DFT results

When Ta at an interstitial site (Ta_{i}) in 4H-silicon carbide (4H host, 1×10²⁰ defects per cm³ in charge state +3, scattering by free electrons and holes omitted) is calculated with HSE06 (partly with r2SCAN force constants) + T-matrix and Boltzmann transport (remark: the same calculation in r2SCAN missed its lab check on dopants that give free carriers; the defect's scattering is probably a little low; from a small supercell, whose images affect the defect strongly), the lattice thermal conductivity at 300 K (perpendicular to c) is 105 W/(m K) and the lattice thermal conductivity at 300 K (along c) is 93.0 W/(m K).